formula & symmetry & method & remark & enthalpy of formation [eV/atom] \\
\hline
Se10 Ta3 V1 & Pm, no. 6 & revPBE & - & -0.36 \\
Ba2 O6 Sn1 Zr1 & P4/mmm, no. 123 & r2SCAN meta-GGA & doubtful: it includes the strain energy of another functional's geometry & -3.07 \\
ordered SnS0.5Se0.5 & R-3m, no. 166 & PET-OMat-S (machine-learned potential) & - & -0.43 \\
In4GaAs2Sb3 & Cm & GGA-PBEsol & - & -0.12 \\
PNbO4 & Cmmm & SevenNet-l3i5 (machine-learned potential) & - & -1.93 \\
Cd3 Mn1 O4 & Pm-3m, no. 221 & r2SCAN meta-GGA & not the ground state; doubtful: it includes the strain energy of another functional's geometry & -1.38 \\
ordered Sn0.2Ge0.2Si0.6 & Cm, no. 8 & vdW-DF-cx & doubtful: it includes the strain energy of another functional's geometry & 0.09 \\
Bi1 Nb1 O6 Sr2 & Amm2, no. 38 & GGA-PBEsol & doubtful: it includes the strain energy of another functional's geometry & -2.46 \\
ordered Ta0.5Nb0.5AsO5 & Pm, no. 6 & r2SCAN meta-GGA & - & -1.99 \\
Ti3V2N5 & Immm & r2SCAN meta-GGA & - & -1.66 \\
ordered Ta0.5Nb0.5P & R-3m, no. 166 & TPSS & doubtful: it includes the strain energy of another functional's geometry & -0.52 \\
Al3 Ru2 Ta3 & Pmm2, no. 25 & GGA-PBE & - & -0.32 \\
CoPtNi2Al4 & I4/mmm & GGA-PBE & - & -0.66 \\
Ga3 In2 Sb9 Sc3 Y1 & P31m, no. 157 & GGA-PBEsol & - & -0.31 \\
hexagonal YSi2 & - & DFT-LDA & - & -0.63 \\
ordered Mg0.25Cd0.25Zn0.5S & Amm2, no. 38 & WC & doubtful: it includes the strain energy of another functional's geometry & -0.89 \\